Relaxed structures from a DFT study of an O vacancy near the interface of GeO2 on Ge(001)

They can include metastable forms and reference structures, such as a clean host or a free molecule. Learned potentials proposed many of the starting structures, and made any amorphous part.

A reaction's end (FGe124H7O62), relaxed in r2SCAN:
194
Lattice="11.3532 0 0 0 11.3532 0 0.4811 -0.3806 28.5721" pbc="T T T"
O 4.992 4.837 0.104
H 4.342 9.283 0.055
O 5.784 0.557 0.594
O 3.158 2.819 0.818
O 8.571 8.222 0.781
H 11.139 5.417 0.998
Ge 7.209 1.359 1.316
Ge 2.027 7.426 1.28
Ge 9.755 9.467 1.302
Ge 1.971 1.642 1.448
Ge 4.275 4.024 1.507
Ge 10.178 4.352 1.526
Ge 3.858 9.162 1.482
Ge 7.446 7.105 1.653
Ge 0.191 8.392 2.647
Ge 8.601 11.18 2.649
Ge 2.94 5.627 2.745
Ge 3.054 11.172 2.709
Ge 0.178 2.745 2.754
Ge 5.913 2.786 2.825
Ge 5.73 8.349 2.853
Ge 8.74 5.591 3.02
Ge 10.068 1.256 4.087
Ge 1.519 9.871 4.144
Ge 4.491 1.251 4.156
Ge 1.549 4.191 4.192
Ge 7.184 9.852 4.168
Ge 7.258 4.164 4.312
Ge 4.392 6.901 4.274
Ge 10.214 7.042 4.26
Ge 3.02 2.718 5.529
Ge 8.705 2.683 5.599
Ge 2.956 8.416 5.577
Ge 8.674 8.45 5.565
Ge 0.11 11.247 5.588
Ge 5.811 5.539 5.708
Ge 0.197 5.578 5.681
Ge 5.853 11.249 5.657
Ge 1.57 1.324 6.963
Ge 10.101 4.132 7.028
Ge 7.269 7.02 7.008
Ge 4.398 9.816 7.013
Ge 10.062 9.838 7.041
Ge 7.283 1.303 7.057
Ge 4.393 4.094 7.063
Ge 1.602 6.999 7.072
Ge 2.976 -0.099 8.395
Ge 0.182 2.724 8.432
Ge 8.666 5.575 8.409
Ge 5.838 8.413 8.437
Ge 11.49 8.402 8.447
Ge 8.675 -0.107 8.49
Ge 5.843 2.705 8.463
Ge 3.006 5.558 8.476
Ge 7.261 4.169 9.837
Ge 1.583 9.828 9.826
Ge 4.389 1.294 9.851
Ge 10.127 1.312 9.873
Ge 1.575 4.134 9.886
Ge 4.447 6.981 9.872
Ge 10.064 6.973 9.865
Ge 7.232 9.827 9.892
Ge 8.704 2.777 11.237
Ge 3.009 8.425 11.248
Ge 0.195 -0.13 11.269
Ge 5.771 -0.12 11.287
Ge 3.013 2.72 11.303
Ge 5.848 5.547 11.288
Ge 11.484 5.549 11.275
Ge 8.653 8.396 11.299
Ge 7.214 1.384 12.574
Ge 1.578 6.991 12.622
Ge 1.615 1.261 12.711
Ge 10.096 4.14 12.742
Ge 4.428 4.152 12.735
Ge 7.223 6.971 12.723
Ge 10.129 9.81 12.678
Ge 4.365 9.826 12.757
Ge 8.635 -0.037 13.902
Ge 5.875 2.727 14.138
Ge 11.551 2.661 14.101
Ge 2.955 5.595 14.076
Ge 8.676 5.597 14.142
Ge 5.751 8.36 14.144
Ge 11.582 8.377 14.104
Ge 2.976 -0.117 14.253
Ge 7.31 9.834 15.293
Ge 10.046 1.241 15.431
Ge 1.622 4.106 15.484
Ge 10.176 6.952 15.536
Ge 4.533 1.254 15.613
Ge 7.266 4.189 15.575
Ge 4.226 7.03 15.625
Ge 1.517 9.797 15.695
Ge 9.127 8.892 16.577
Ge 8.963 2.928 16.815
Ge 10.832 10.71 16.757
Ge 6.08 -0.192 16.872
Ge 3.359 3.018 16.872
Ge 11.379 5.293 16.879
Ge 5.611 5.474 16.865
Ge 2.934 8.503 17.275
O 10.153 4.106 17.358
O 4.495 4.239 17.502
H 6.983 0.672 17.751
H 0.655 5.743 18.179
O 6.281 6.462 18.183
O 8.35 8.746 18.179
O 10.652 -0.113 18.447
O 8.475 2.22 18.372
O 2.667 2.375 18.37
Ge 4.796 9.73 18.364
F 1.875 11.026 18.389
O 2.019 7.738 18.648
H 2.776 -0.156 18.785
O 4.056 -0.24 19.307
O 10.618 7.426 19.377
O 6.744 3.969 19.596
Ge 9.129 8.33 19.694
O 5.525 8.775 19.663
Ge 6.305 7.209 19.764
Ge 0.801 8.249 19.835
Ge 8.264 3.103 19.856
Ge 11.142 10.453 19.939
Ge 2.647 2.961 20.007
O 1.097 3.7 20.248
O 9.631 4.116 20.218
O 3.834 4.198 20.287
O 7.904 7.372 20.465
O 9.607 9.765 20.581
Ge 5.488 4.437 20.744
O 0.43 0.334 20.98
Ge 4.057 0.29 20.992
O 5.554 6.165 20.964
O 2.924 1.601 21.075
O 8.079 2.008 21.203
Ge 11.028 3.87 21.239
O 5.686 0.739 21.37
O 1.206 7.671 21.464
O 3.55 10.263 21.909
Ge 6.623 1.985 22.163
O 5.858 3.562 22.216
O 11.071 5.305 22.184
O 10.803 2.576 22.372
Ge 11.367 0.941 22.561
O 5.715 8.436 22.587
Ge 0.456 6.753 22.759
O 10.117 -0.07 23.194
Ge 4.47 9.529 23.205
O 3.407 2.835 23.635
O 10.432 7.527 23.57
O 1.358 0.91 23.683
O 7.708 6.413 23.714
O 7.027 1.591 23.794
Ge 6.135 7.195 23.782
O 1.728 6.323 23.891
H 3.9 3.56 24.038
O 4.683 6.177 23.977
O 3.265 8.683 24.136
O 5.078 10.881 24.132
Ge 2.092 2.209 24.593
Ge 9.25 6.719 24.604
Ge 3.206 6.988 24.565
O 7.967 10.39 24.613
Ge 6.613 0.138 24.667
O 0.927 3.487 24.829
Ge 9.589 -0.279 24.85
O 10.029 5.239 25.125
O 6.061 8.267 25.182
O 10.51 9.766 25.534
H 9.607 0.989 25.679
Ge 11.241 4.293 25.964
O 8.759 7.64 26.026
O 2.772 1.521 26.05
O 6.453 0.686 26.319
O 3.105 6.752 26.297
Ge 7.119 8.02 26.538
O 1.718 10.153 26.495
O 10.387 3.001 26.8
O 11.793 7.706 26.92
Ge 11.529 9.428 26.884
Ge 2.658 0.134 27.088
O 0.911 5.077 27.162
O 6.409 6.604 27.267
Ge 1.742 6.621 27.419
O 4.212 10.764 27.443
O 6.932 9.456 27.52
Ge 5.95 10.932 27.563
O 8.107 4.335 27.651
Ge 9.352 3.216 28.211
Ge 6.946 5.407 28.433
O 10.792 9.912 28.402
O 1.783 0.616 28.524
O 8.605 1.639 28.517

A reaction's end (FGe124H7O62), relaxed in HSE06:
194
Lattice="11.3532 0 0 0 11.3532 0 0.4811 -0.3806 28.5721" pbc="T T T"
O 4.988 4.853 0.147
H 4.305 9.319 0.069
O 5.794 0.545 0.566
O 8.58 8.236 0.814
O 3.152 2.822 0.86
H 11.154 5.415 1.011
Ge 7.196 1.342 1.323
Ge 2.022 7.419 1.296
Ge 9.763 9.472 1.338
Ge 1.969 1.643 1.474
Ge 4.27 4.025 1.533
Ge 10.182 4.357 1.537
Ge 3.846 9.166 1.504
Ge 7.449 7.114 1.656
Ge 0.19 8.383 2.669
Ge 3.044 11.17 2.736
Ge 8.594 11.18 2.669
Ge 0.172 2.744 2.769
Ge 5.907 2.772 2.835
Ge 2.934 5.628 2.765
Ge 5.728 8.349 2.861
Ge 8.736 5.593 3.027
Ge 10.064 1.255 4.099
Ge 4.487 1.246 4.173
Ge 1.544 4.189 4.206
Ge 7.178 9.849 4.183
Ge 1.514 9.864 4.162
Ge 7.257 4.157 4.314
Ge 4.392 6.903 4.283
Ge 10.211 7.037 4.275
Ge 3.018 2.717 5.539
Ge 8.705 2.683 5.606
Ge 2.956 8.414 5.587
Ge 8.673 8.448 5.574
Ge 0.106 11.242 5.597
Ge 5.811 5.535 5.71
Ge 0.195 5.575 5.694
Ge 5.851 11.247 5.672
Ge 1.571 1.319 6.968
Ge 10.099 4.128 7.037
Ge 7.27 7.015 7.01
Ge 4.395 9.813 7.023
Ge 10.061 9.835 7.05
Ge 7.285 1.304 7.064
Ge 4.394 4.093 7.067
Ge 1.603 6.997 7.079
Ge 2.977 -0.099 8.403
Ge 0.182 2.716 8.432
Ge 8.667 5.574 8.413
Ge 5.84 8.409 8.437
Ge 8.677 -0.108 8.495
Ge 5.846 2.706 8.468
Ge 3.008 5.554 8.479
Ge 11.492 8.401 8.453
Ge 7.263 4.172 9.843
Ge 1.582 9.828 9.832
Ge 4.397 1.291 9.854
Ge 10.127 1.313 9.877
Ge 1.579 4.122 9.88
Ge 4.448 6.979 9.871
Ge 10.068 6.97 9.867
Ge 7.235 9.824 9.888
Ge 8.709 2.781 11.239
Ge 3.018 8.427 11.244
Ge 0.19 -0.13 11.273
Ge 5.789 -0.119 11.286
Ge 3.017 2.715 11.301
Ge 5.846 5.55 11.29
Ge 11.49 5.536 11.265
Ge 8.653 8.394 11.295
Ge 7.227 1.388 12.581
Ge 1.59 6.976 12.599
Ge 1.622 1.253 12.707
Ge 4.434 4.145 12.732
Ge 10.105 4.14 12.746
Ge 7.225 6.974 12.723
Ge 4.379 9.832 12.747
Ge 10.119 9.807 12.677
Ge 8.645 -0.029 13.921
Ge 5.874 2.721 14.136
Ge 11.568 2.661 14.098
Ge 2.965 5.593 14.067
Ge 8.676 5.598 14.137
Ge 11.573 8.346 14.058
Ge 5.767 8.375 14.143
Ge 2.99 -0.126 14.239
Ge 7.298 9.867 15.32
Ge 10.081 1.238 15.443
Ge 1.622 4.12 15.481
Ge 10.168 6.969 15.521
Ge 4.515 1.273 15.615
Ge 7.272 4.182 15.564
Ge 4.255 7.018 15.606
Ge 1.526 9.74 15.62
Ge 9.149 8.933 16.565
Ge 10.922 10.703 16.743
Ge 8.972 2.925 16.801
Ge 6.022 -0.188 16.907
Ge 3.356 3.05 16.881
Ge 11.362 5.303 16.862
Ge 5.642 5.483 16.868
Ge 2.912 8.44 17.226
O 10.133 4.126 17.338
F 2.428 0.177 17.385
O 4.512 4.261 17.478
H 6.922 0.66 17.806
O 8.356 8.744 18.147
H 2.871 0.179 18.25
H 0.643 5.744 18.163
O 6.303 6.455 18.2
O 11.114 -0.113 18.431
O 8.489 2.206 18.35
O 2.657 2.5 18.407
Ge 4.679 9.732 18.366
O 1.997 7.678 18.608
O 3.81 11.029 19.314
O 10.592 7.427 19.376
O 6.757 3.958 19.587
O 5.449 8.765 19.631
Ge 9.129 8.368 19.661
Ge 8.256 3.066 19.84
Ge 6.298 7.245 19.756
Ge 0.813 8.157 19.829
Ge 2.656 3.051 20.044
Ge 11.258 10.397 19.956
O 9.624 4.059 20.237
O 1.113 3.781 20.32
O 3.856 4.27 20.296
O 7.882 7.485 20.466
O 9.642 9.842 20.453
Ge 5.517 4.454 20.734
O 0.586 0.199 21.049
Ge 3.953 0.284 20.959
O 5.622 6.173 20.969
O 2.929 1.676 21.084
O 8.024 1.942 21.147
O 5.601 0.729 21.28
Ge 11.012 3.83 21.265
O 1.18 7.539 21.441
O 3.5 10.288 21.942
Ge 6.566 1.935 22.096
O 5.857 3.531 22.172
O 10.799 2.461 22.299
O 11.019 5.22 22.274
Ge 11.454 0.879 22.577
O 5.664 8.432 22.582
Ge 0.424 6.685 22.772
O 10.246 -0.168 23.22
Ge 4.431 9.528 23.206
O 10.411 7.487 23.564
O 1.43 0.954 23.699
O 6.969 1.558 23.727
O 3.409 2.933 23.7
O 7.677 6.408 23.688
Ge 6.103 7.184 23.755
O 1.709 6.31 23.896
O 4.656 6.17 23.965
H 3.916 3.633 24.122
O 3.244 8.662 24.136
O 5.077 10.851 24.136
O 7.976 10.407 24.548
Ge 6.609 0.126 24.638
Ge 2.107 2.261 24.631
Ge 9.21 6.694 24.587
Ge 3.185 6.973 24.564
Ge 9.597 -0.294 24.836
O 0.883 3.479 24.85
O 9.988 5.231 25.144
O 6.041 8.236 25.161
H 9.599 1.015 25.601
O 10.426 9.768 25.645
Ge 11.207 4.297 25.977
O 8.713 7.611 25.999
O 2.77 1.583 26.094
O 6.469 0.658 26.293
O 3.085 6.727 26.291
Ge 7.085 7.997 26.52
O 1.666 10.254 26.461
O 10.366 3.011 26.821
Ge 11.534 9.466 26.924
O 0.487 7.758 26.958
Ge 2.657 0.172 27.095
O 0.866 5.107 27.159
O 6.396 6.591 27.274
Ge 1.739 6.62 27.429
O 4.207 10.782 27.412
O 6.888 9.436 27.485
Ge 5.942 10.926 27.541
O 8.087 4.317 27.696
Ge 9.343 3.212 28.235
Ge 6.935 5.409 28.446
O 1.806 0.615 28.548
O 10.85 9.92 28.468
O 8.618 1.638 28.56

A reaction's end (FGe124H7O62), relaxed in HSE06:
194
Lattice="11.3532 0 0 0 11.3532 0 0.4811 -0.3806 28.5721" pbc="T T T"
O 5.013 4.872 0.133
H 4.368 9.281 0.07
O 5.831 0.552 0.585
O 3.177 2.842 0.845
O 8.582 8.244 0.816
H 11.181 5.436 1.05
Ge 7.229 1.37 1.321
Ge 2.031 7.44 1.276
Ge 9.766 9.487 1.311
Ge 1.974 1.667 1.423
Ge 4.291 4.047 1.52
Ge 10.203 4.366 1.532
Ge 3.868 9.168 1.495
Ge 7.458 7.119 1.663
Ge 2.945 5.644 2.749
Ge 0.2 8.402 2.651
Ge 3.05 11.185 2.693
Ge 8.616 11.195 2.663
Ge 0.19 2.749 2.761
Ge 5.923 2.791 2.829
Ge 5.74 8.354 2.87
Ge 8.748 5.594 3.024
Ge 10.086 1.26 4.1
Ge 1.531 9.879 4.145
Ge 4.492 1.256 4.151
Ge 1.561 4.199 4.197
Ge 7.196 9.86 4.178
Ge 7.27 4.164 4.32
Ge 4.401 6.906 4.285
Ge 10.225 7.047 4.263
Ge 3.031 2.724 5.534
Ge 8.719 2.685 5.607
Ge 2.967 8.423 5.582
Ge 8.688 8.454 5.572
Ge 0.126 11.247 5.6
Ge 5.821 5.538 5.716
Ge 0.208 5.584 5.687
Ge 5.857 11.256 5.659
Ge 1.587 1.327 6.973
Ge 10.113 4.134 7.035
Ge 7.284 7.019 7.012
Ge 4.41 9.817 7.02
Ge 7.294 1.304 7.063
Ge 4.405 4.093 7.074
Ge 1.616 7.003 7.078
Ge 10.078 9.836 7.053
Ge 2.995 -0.097 8.407
Ge 0.192 2.722 8.44
Ge 8.68 5.575 8.418
Ge 5.853 8.41 8.44
Ge 8.686 -0.11 8.499
Ge 5.857 2.703 8.474
Ge 3.016 5.556 8.486
Ge 0.155 8.402 8.461
Ge 7.274 4.169 9.848
Ge 1.599 9.834 9.839
Ge 4.414 1.284 9.868
Ge 10.136 1.312 9.885
Ge 1.588 4.125 9.896
Ge 4.461 6.98 9.878
Ge 10.087 6.963 9.875
Ge 7.25 9.816 9.901
Ge 0.205 -0.128 11.285
Ge 5.803 -0.13 11.306
Ge 3.021 2.703 11.31
Ge 8.715 2.778 11.253
Ge 5.853 5.54 11.299
Ge 11.501 5.537 11.294
Ge 3.034 8.431 11.255
Ge 8.675 8.382 11.305
Ge 7.243 1.375 12.602
Ge 1.608 6.989 12.621
Ge 1.626 1.256 12.738
Ge 4.431 4.132 12.738
Ge 7.247 6.955 12.726
Ge 10.143 9.8 12.687
Ge 10.112 4.126 12.768
Ge 4.391 9.823 12.777
Ge 8.684 -0.036 13.936
Ge 5.853 2.691 14.144
Ge 11.575 2.662 14.143
Ge 2.973 5.586 14.078
Ge 0.245 8.36 14.097
Ge 5.805 8.36 14.143
Ge 8.677 5.572 14.162
Ge 2.988 -0.131 14.276
Ge 7.324 9.868 15.313
Ge 10.119 1.197 15.495
Ge 1.622 4.143 15.521
Ge 10.191 6.949 15.527
Ge 7.261 4.122 15.566
Ge 4.312 6.985 15.59
Ge 4.507 1.256 15.661
Ge 1.565 9.73 15.699
Ge 9.165 8.904 16.548
Ge 8.944 2.853 16.813
Ge 10.945 10.661 16.85
Ge 3.319 3.037 16.922
Ge 11.326 5.282 16.922
Ge 5.649 5.414 16.875
Ge 6.01 11.112 16.908
Ge 2.96 8.326 17.217
O 10.073 4.097 17.295
O 4.485 4.238 17.525
H 6.891 0.602 17.83
O 8.346 8.628 18.093
O 6.425 6.349 18.162
H 0.458 5.686 18.293
O 8.529 2.107 18.38
O 2.47 2.487 18.371
O 2.006 7.373 18.424
Ge 4.681 9.673 18.362
O 11.276 11.066 18.574
O 3.89 10.987 19.252
O 10.769 7.973 19.407
O 6.679 3.802 19.543
Ge 9.117 8.504 19.644
O 5.521 8.681 19.573
H 1.745 9.565 19.642
Ge 6.385 7.172 19.701
Ge 8.211 2.989 19.848
Ge 1.148 8.189 19.787
Ge 2.525 2.933 20.055
O 9.538 4.045 20.203
Ge 10.653 10.987 20.188
O 3.806 4.077 20.323
O 9.14 10.14 20.297
O 7.976 7.448 20.423
O 1.052 3.743 20.47
Ge 5.467 4.372 20.69
Ge 3.908 0.213 20.886
O 10.918 1.159 20.939
O 5.626 6.096 20.863
O 2.698 1.461 20.977
O 7.992 1.903 21.191
O 5.499 0.798 21.274
Ge 10.894 4.003 21.294
F 11.614 10.035 21.285
O 1.399 7.525 21.389
O 10.868 5.602 21.916
O 3.508 10.213 21.891
Ge 6.511 1.931 22.118
O 5.872 3.556 22.182
O 5.678 8.389 22.573
Ge 11.031 1.341 22.7
O 10.647 3.035 22.726
Ge 0.474 6.804 22.693
Ge 4.418 9.471 23.169
O 9.888 0.231 23.338
O 3.363 2.806 23.532
O 1.153 1.087 23.599
O 10.501 7.602 23.58
O 6.895 1.529 23.747
O 7.735 6.453 23.686
O 1.712 6.26 23.81
Ge 6.128 7.167 23.768
H 3.909 3.503 23.909
O 4.687 6.136 23.962
O 3.237 8.603 24.105
O 5.023 10.796 24.128
Ge 2.071 2.237 24.544
Ge 3.181 6.911 24.52
Ge 9.283 6.769 24.557
Ge 6.525 0.103 24.661
O 7.903 10.383 24.676
Ge 9.477 -0.22 24.981
O 1.069 3.59 24.963
O 10.076 5.295 25.076
O 6.045 8.222 25.167
O 10.533 9.871 25.531
H 9.421 0.963 25.921
O 2.8 1.435 25.909
Ge 11.238 4.344 25.974
O 8.764 7.683 25.974
O 3.045 6.671 26.247
O 6.369 0.681 26.3
Ge 7.125 8.029 26.505
O 1.73 10.157 26.536
O 10.364 3.042 26.765
O 11.802 7.752 26.91
Ge 11.526 9.463 26.882
Ge 2.662 0.159 27.068
O 0.802 5.145 27.236
O 6.457 6.615 27.264
Ge 1.721 6.642 27.413
O 6.901 9.46 27.48
O 4.193 10.804 27.52
Ge 5.934 10.937 27.571
O 8.119 4.342 27.688
Ge 9.377 3.234 28.211
Ge 6.964 5.427 28.44
O 10.795 9.922 28.406
O 1.788 0.736 28.465
O 8.643 1.663 28.547

A reaction's end (FGe124H7O62), relaxed in r2SCAN:
194
Lattice="11.3532 0 0 0 11.3532 0 0.4811 -0.3806 28.5721" pbc="T T T"
O 4.959 4.872 0.128
H 4.314 9.291 0.052
O 5.776 0.525 0.543
O 3.154 2.827 0.815
O 8.586 8.217 0.777
H 11.106 5.411 0.963
Ge 7.181 1.315 1.315
Ge 2.022 7.411 1.3
Ge 9.769 9.453 1.327
Ge 1.975 1.635 1.425
Ge 4.265 4.027 1.521
Ge 10.163 4.357 1.545
Ge 3.848 9.16 1.485
Ge 7.448 7.109 1.644
Ge 0.178 2.744 2.742
Ge 0.191 8.381 2.673
Ge 3.045 11.173 2.71
Ge 8.592 11.167 2.657
Ge 5.906 2.773 2.818
Ge 2.935 5.624 2.769
Ge 5.729 8.351 2.847
Ge 8.733 5.605 3.033
Ge 10.059 1.265 4.079
Ge 4.479 1.256 4.161
Ge 1.538 4.188 4.2
Ge 7.176 9.849 4.18
Ge 1.513 9.879 4.153
Ge 7.248 4.164 4.306
Ge 4.391 6.911 4.279
Ge 10.207 7.047 4.282
Ge 3.014 2.727 5.537
Ge 8.7 2.695 5.597
Ge 2.956 8.429 5.583
Ge 8.67 8.461 5.581
Ge 0.101 11.264 5.586
Ge 5.808 5.547 5.708
Ge 0.191 5.582 5.692
Ge 5.846 11.26 5.661
Ge 1.557 1.341 6.968
Ge 10.088 4.147 7.036
Ge 7.263 7.031 7.013
Ge 4.389 9.833 7.021
Ge 10.057 9.863 7.046
Ge 7.276 1.323 7.058
Ge 4.387 4.112 7.066
Ge 1.596 7.015 7.075
Ge 2.963 -0.078 8.399
Ge 0.175 2.749 8.438
Ge 8.659 5.595 8.419
Ge 5.836 8.433 8.438
Ge 11.49 8.432 8.449
Ge 8.67 -0.079 8.494
Ge 5.839 2.729 8.466
Ge 3.003 5.58 8.481
Ge 4.375 1.321 9.845
Ge 7.25 4.197 9.85
Ge 1.576 9.856 9.842
Ge 10.118 1.346 9.879
Ge 1.566 4.164 9.893
Ge 4.444 7.008 9.873
Ge 10.057 7.011 9.86
Ge 7.226 9.857 9.892
Ge 8.698 2.811 11.248
Ge 5.758 -0.087 11.279
Ge 11.534 -0.092 11.279
Ge 3.007 2.746 11.306
Ge 5.835 5.581 11.3
Ge 11.486 5.607 11.27
Ge 8.646 8.429 11.3
Ge 3.026 8.463 11.253
Ge 7.186 1.421 12.568
Ge 1.595 7.04 12.623
Ge 1.613 1.287 12.723
Ge 4.41 4.183 12.742
Ge 10.092 4.209 12.726
Ge 7.208 7.019 12.729
Ge 10.109 9.853 12.686
Ge 4.378 9.862 12.774
Ge 8.578 -0.014 13.902
Ge 11.561 2.745 14.066
Ge 5.86 2.769 14.143
Ge 2.95 5.633 14.091
Ge 8.665 5.656 14.137
Ge 0.255 8.447 14.092
Ge 5.764 8.411 14.183
Ge 2.982 -0.095 14.273
Ge 10.001 1.355 15.319
Ge 7.292 9.893 15.388
Ge 1.605 4.162 15.51
Ge 10.194 7.03 15.486
Ge 4.518 1.302 15.624
Ge 7.243 4.25 15.567
Ge 4.222 7.063 15.641
Ge 1.535 9.825 15.75
Ge 9.209 8.981 16.566
Ge 10.856 10.91 16.661
Ge 8.931 2.983 16.782
Ge 5.968 -0.18 16.947
Ge 3.343 3.06 16.89
Ge 11.329 5.353 16.871
Ge 5.612 5.521 16.895
O 10.091 4.179 17.35
Ge 2.881 8.384 17.362
O 4.496 4.272 17.512
H 6.848 0.667 17.868
H 0.541 5.819 18.191
O 6.316 6.504 18.205
O 8.573 8.545 18.165
O 10.741 0.45 18.265
O 8.442 2.257 18.326
O 2.635 2.395 18.373
Ge 4.642 9.732 18.422
O 2.116 7.427 18.709
F 0.552 9.617 18.76
O 3.767 11 19.313
O 6.716 3.998 19.549
Ge 9.281 8.309 19.74
O 5.528 8.81 19.667
Ge 10.969 10.834 19.675
Ge 8.211 3.104 19.827
Ge 6.353 7.269 19.784
O 10.768 7.4 19.835
Ge 2.627 2.978 20.017
Ge 1.133 7.825 20.151
O 1.043 3.652 20.272
O 9.582 4.085 20.294
O 3.794 4.25 20.259
O 9.638 9.94 20.342
O 7.947 7.499 20.512
Ge 5.46 4.457 20.704
H 1.494 9.126 20.824
O 0.665 0.08 20.902
Ge 3.92 0.224 20.944
O 5.619 6.177 20.963
O 2.92 1.644 21.109
O 7.959 1.925 21.087
O 5.575 0.655 21.301
Ge 10.973 3.675 21.277
O 1.449 6.687 21.474
O 3.474 10.236 21.965
Ge 6.513 1.913 22.065
O 10.659 2.172 22.097
O 5.803 3.515 22.14
Ge 11.522 0.72 22.479
O 11.057 4.804 22.579
O 5.684 8.374 22.573
Ge 0.517 6.303 22.897
O 10.403 10.932 23.139
Ge 4.436 9.463 23.201
O 10.512 7.283 23.526
O 1.511 0.881 23.57
O 3.366 2.968 23.649
O 6.948 1.538 23.697
O 7.719 6.351 23.684
Ge 6.144 7.139 23.762
O 4.712 6.101 24.015
H 3.908 3.608 24.126
O 3.227 8.556 24.085
O 1.734 6.107 24.156
O 5.083 10.78 24.154
O 8.023 10.368 24.435
Ge 6.638 0.073 24.588
Ge 2.116 2.186 24.571
Ge 9.26 6.61 24.592
Ge 3.236 6.892 24.632
Ge 9.662 10.981 24.732
O 0.78 3.272 24.837
O 6.092 8.228 25.15
O 9.982 5.156 25.25
H 9.7 0.991 25.397
O 10.415 9.71 25.647
O 2.836 1.483 25.998
Ge 11.247 4.211 26.005
O 8.774 7.581 25.98
O 6.548 0.6 26.256
O 3.183 6.777 26.382
O 1.691 10.172 26.429
Ge 7.143 7.968 26.509
O 10.406 2.948 26.89
O 0.478 7.675 26.933
Ge 11.549 9.397 26.906
Ge 2.691 0.102 27.045
O 1 5.012 27.116
O 6.429 6.554 27.233
Ge 1.771 6.579 27.435
O 4.247 10.714 27.355
O 6.956 9.4 27.497
Ge 5.985 10.883 27.507
O 8.065 4.26 27.688
Ge 9.332 3.177 28.261
Ge 6.941 5.389 28.439
O 1.835 0.591 28.489
O 8.617 1.586 28.546
O 10.888 9.885 28.456
